Within r²SCAN ΔSCF on r²SCAN+rVV10 geometries, a C atom (in C2H5O; bonded to 2 H, O and C) of reacted MeCHO (turned into C2H5O (with H from the slab, on Si)) on Si(100)-(2×1) with the dangling bond of every dimer atom saturated by one H (adsorbate coverage of 0.85 per nm²) (remark: other products may be lower) is found to have a C 1s binding energy (referenced to the vacuum level of the adsorbate-free surface, calibrated to one measured line) of 290.89 eV.